First-principles data

- RhPtGe (F-43m), (110) face, 4.1 Å thick: r2SCAN mean distance to the nearest neighbour 2.493 Å, distance between the film's outermost nuclei 2.215 Å, shortest distance between two atoms 2.491 Å
- Pt4Ni3Cu9 (Amm2), neutral missing Ni atom (next to 7 Cu, 1 Ni and 4 Pt), 32 atoms per supercell, pure elements as reference: PBEsol formation energy 1.15 eV
- hcp aluminium, (10-11) face, 6.5 Å thick: EAM (force field) surface energy 0.90 J/m²; vs experiment: Al (Fm-3m): mean surface energy = 1.14 J/m² (at 23-32% of melting temperature, possibly oxidized surface, void annealing)
- V2Mo2C3 (C2/m): r2SCAN formation energy -0.40 eV per atom